a-SiAlOxNy (Si:Al = 54:46, O:N = 74:26) / r2SCAN+rVV10 (remark: a learned potential made the glass) / mass density (ρ) 2.791 g cm⁻³ / Young's modulus E 140.535 GPa / average cation CN 4.145 / mean bond length 1.741 Å / energy of formation -2.497 eV/atom
Cu0.72Nb0.28 metallic glass / r²SCAN (remark: a learned potential made the glass) / mass density (ρ) 8.754 g cm⁻³ / mean coordination number 12.287 / mean bond length 2.673 Å / energy of formation 0.139 eV/atom
amorphous Sb27P7Te66 / r2SCAN+rVV10 (remark: a learned potential made the glass) / mass density (ρ) 5.720 g cm⁻³ / Young's modulus E 22.193 GPa / mean coordination number 2.593 / mean bond length 2.843 Å / energy of formation 0.049 eV/atom
a-SiSrLaOxNy (Si:Sr:La = 71:19:10, O:N = 37:63) / r2SCAN+rVV10 (remark: a learned potential made the glass) / mass density (ρ) 3.70 g cm⁻³
Zr0.5Nb0.29Ta0.14Ni0.07 metallic glass / r²SCAN (remark: a learned potential made the glass) / mass density (ρ) 8.369 g cm⁻³ / mean coordination number 12.537 / mean bond length 3.083 Å / energy of formation 0.100 eV/atom
a-Sn0.44In0.21Ga0.18Al0.17O1.72 / r2SCAN+rVV10 (remark: a learned potential made the glass) / mass density (ρ) 5.92 g cm⁻³
a-SiO2–Na2O (77.6 mol% SiO2, 22.4 mol% Na2O) / r2SCAN+rVV10 (remark: a learned potential made the glass) / mass density (ρ) 2.35 g cm⁻³
a-Al0.73B0.15Ca0.12O1.44 / r2SCAN+rVV10 (remark: a learned potential made the glass) / mass density (ρ) 2.986 g cm⁻³ / Young's modulus E 120.550 GPa / average cation CN 4.559 / mean bond length 1.864 Å / energy of formation -3.142 eV/atom